r2SCAN+SOC run on Sc4RhPd2In (space group R-3m), Zn substituting for Pd, 1 in 8 finished: density of states within about 0.4 eV of the Fermi energy = 0.591 states/eV per atom
GGA-PBEsol run on Ca3YAu4 (space group Im-3m), neutral Au-on-Ca antisite, 32-atom cell finished: density of states within about 0.4 eV of the Fermi energy = 0.603 states/eV per atom
optPBE-vdW run on monoclinic Sc₃Ru₂Co (space group C2/m, monoclinic), Fe on the Ru site, 1 in every 8 substituted finished: density of states within about 0.4 eV of the Fermi energy = 0.785 states/eV per atom, electron spin polarization in an energy window around E_F = -22.14 %, total magnetization of the cell = 2.545 μ_B, maximum local spin moment = 2.259 μ_B
SG4 run on monoclinic Ca₅Al₄ (space group C2/m, monoclinic) finished: density of states within about 0.4 eV of the Fermi energy = 0.745 states/eV per atom
r2SCAN-L run on cubic PdIn (space group Pm3̄m, cubic) finished: density of states within about 0.4 eV of the Fermi energy = 0.345 states/eV per atom
r²SCAN run on orthorhombic Ti₂Co₃Al (space group Cmmm, orthorhombic), Zr on the Ti site, 1 in every 8 substituted finished: density of states within about 0.4 eV of the Fermi energy = 0.357 states/eV per atom, electron spin polarization in an energy window around E_F = 78.28 %, total magnetization of the cell = 8.051 μ_B, maximum local spin moment = 1.190 μ_B
GGA-PBEsol run on gamma-Ti₃O₅ (space group C2/c, monoclinic), Ru on the Ti site (site 2 of 2), 1 in every 12 substituted finished: density of states within about 0.4 eV of the Fermi energy = 0.608 states/eV per atom, electron spin polarization in an energy window around E_F = 5.43 %, total magnetization of the cell = 0.886 μ_B, maximum local spin moment = 0.113 μ_B
LDA run on triclinic AlNi₃Te₄Br₄ (space group P1, triclinic) finished: density of states within about 0.4 eV of the Fermi energy = 0.668 states/eV per atom